Calculated properties

Crystal & Space group & Case & Theory & Remark & Ionization potential (IP) [eV] \\
\hline
trigonal ordered Sc$_{0.25}$Al$_{0.75}$N & #156 & (11-20)-oriented surface, 8.0 Å slab & vdW-DF-cx & - & 4.86 \\
rhombohedral ordered In$_{0.5}$Ga$_{0.5}$S & #160 & nanosheet, thickness of 2 layers & DFT-LDA & doubtful & 6.45 \\
tetragonal SiS2 & I-42d & (110) surface, 9.5 Å film & TPSS & - & 6.84 \\
Ta2O5 & Cmmm & (010) surface, 13.1 Å film & GGA-PBE & - & 5.60 \\
rhombohedral ordered In$_{0.5}$Al$_{0.5}$P$_{0.5}$As$_{0.5}$ & #160 & (11-20)-oriented surface, 10.1 Å slab & PBE+rVV10L & - & 5.19 \\
orthorhombic Li$_{5}$AlO$_{4}$ & #59 & (010)-oriented surface, 6.4 Å slab & GGA-PBEsol & - & 4.87 \\
tetragonal Si$_{3}$CGe$_{2}$ & #119 & (100)-oriented surface, hydrogen-terminated film, 7.3 Å thick & GGA-PBEsol & - & 4.06 \\
In5P3AsSb & R3m & (11-20) surface, 6.5 Å film & GGA-PBE & - & 5.02 \\
GeSSe & - & nanosheet & r²SCAN & doubtful & 6.34 \\
orthorhombic ordered W$_{0.5}$Mo$_{0.5}$O$_{3}$ & #31 & nanosheet, thickness of 2 layers & HSE06@PBE & - & 9.29 \\
trigonal Ga$_{5}$AlN$_{6}$ & #157 & (10-10)-oriented surface, 4.8 Å slab & PBEsol+D3(BJ) & - & 5.45 \\
rhombohedral ordered In$_{0.5}$Ga$_{0.5}$P$_{0.5}$Sb$_{0.5}$ & #160 & (11-20)-oriented surface, 6.4 Å slab & HSE06+D3(BJ) & - & 5.25 \\
InGaSe2 & P3m1 & sheet, 2 layers & r2SCAN+D3(BJ) & - & 5.94 \\
CdHgZnTe$_{3}$ & - & slab cut parallel to the (010) plane, approximately 9 Å in thickness, {100}-oriented in the parent tetragonal frame, selenium in place of the outermost tellurium & RPBE & - & 5.29 \\
orthorhombic PbCaO$_{2}$ & #51 & (100)-oriented surface, 4.9 Å slab & GGA-PBE & - & 3.68 \\
tetragonal SnSi$_{2}$Ge$_{3}$ & #119 & (100)-oriented surface, hydrogen-terminated film, 8.1 Å thick & GGA-PBEsol & - & 4.35 \\